Simulation summary

Crystal	Space group	System	Functional	Remark	Result
YScCO	C2/m, No. 12	-	GGA-PBEsol	doubtful: the gap is so narrow that the bands may be inverted	m_e* 0.29 m_e
Ti2SiN	P63/mmc, No. 194	Bi_Si, 1 in 8	GGA-PBEsol	-	ΔE_sub 2.3 eV
InAl2Sb3	C2, No. 5	-	HSE06	-	volume 31 Å^3/atom
SrO3	Aea2, No. 41	(100) facet, 17.6 Å film	HSE06	-	theoretical direct band gap 4.442 eV